formula; space group; case; method; result
Li3SbS4; I-42m; temperature: 300, doping: 19; a constant relaxation time in r2SCAN; "Seebeck coefficient with 10¹⁹ electrons per cm³ at 300 K from the bands alone -383 μV/K; Seebeck coefficient with 10¹⁹ holes per cm³ at 300 K from the bands alone 561 μV/K"
cubic NbAu₃Te₄; P4̄3m; temperature: 300, bands: hse06, doping: 19; Boltzmann transport at a constant relaxation time (r2SCAN's bands fitted to HSE06's, with spin-orbit coupling); "Seebeck coefficient with 10¹⁹ electrons per cm³ at 300 K from the bands alone -532 μV/K; conductivity mass with 10¹⁹ electrons per cm³ at 300 K 1.69 mₑ; complexity factor with 10¹⁹ electrons per cm³ at 300 K 7.1; peak power factor with electrons at 300 K for 10 fs 32.9 μW/(cm K²); peak power factor with electrons at 300 K for 10 fs along the best axis 32.9 μW/(cm K²); ratio of the best axis's peak power factor with electrons at 300 K to the worst axis's at that doping 1.0"
Au2BrCl; I41md; temperature: 300, doping: 19; a constant relaxation time in r2SCAN; "Seebeck coefficient with 10¹⁹ electrons per cm³ at 300 K from the bands alone -115 μV/K; Seebeck coefficient with 10¹⁹ holes per cm³ at 300 K from the bands alone 293 μV/K"
Pd2ICl3; P1; temperature: 300, bands: hse06, doping: 19; Boltzmann transport at a constant relaxation time (r2SCAN's bands fitted to HSE06's, with spin-orbit coupling); "Seebeck coefficient with 10¹⁹ electrons per cm³ at 300 K from the bands alone -253 μV/K; conductivity mass with 10¹⁹ electrons per cm³ at 300 K 0.58 mₑ; complexity factor with 10¹⁹ electrons per cm³ at 300 K 1.3; peak power factor with electrons at 300 K for 10 fs 5.5 μW/(cm K²); peak power factor with electrons at 300 K for 10 fs along the best axis 8.1 μW/(cm K²); ratio of the best axis's peak power factor with electrons at 300 K to the worst axis's at that doping 2.7"
monoclinic NbCl₅; C2/m; temperature: 300, bands: hse06, doping: 19; Boltzmann transport at a constant relaxation time (r2SCAN's bands fitted to HSE06's, with spin-orbit coupling); "Seebeck coefficient with 10¹⁹ electrons per cm³ at 300 K from the bands alone -481 μV/K; conductivity mass with 10¹⁹ electrons per cm³ at 300 K 3.48 mₑ; complexity factor with 10¹⁹ electrons per cm³ at 300 K 1.3; peak power factor with electrons at 300 K for 10 fs 8.6 μW/(cm K²); peak power factor with electrons at 300 K for 10 fs along the best axis 14.7 μW/(cm K²); ratio of the best axis's peak power factor with electrons at 300 K to the worst axis's at that doping 8.9"